crystal; symmetry; case; functional; result
zinc tungstate; P2/c; (0 1 0) surface; r2SCAN; ionization potential 7.5 eV
Ag2Hg2GeO5; P1; -; r²SCAN+rVV10; computed lowest direct bandgap 0.22 eV
TaNb4Ni4P4; I4/m; -; r2SCAN; net magnetization 0.0 μB per atom
InTiIrO5; P212121; -; r²SCAN+U; computed lowest direct bandgap 1.47 eV
CrVF5; C2/c; -; r²SCAN+U; "calculated density 3.59 g/cm³; energy relative to competing phases 50 meV per atom"
CoZn2Si; P21; -; r2SCAN; atomic volume 13 Å3/atom
Mo2Si2O7; P21/c; -; r²SCAN+U; ΔH_f -2.5 eV atom⁻¹
MgVMo3N6; P-31m; -; r2SCAN; ΔH_f -0.9 eV atom⁻¹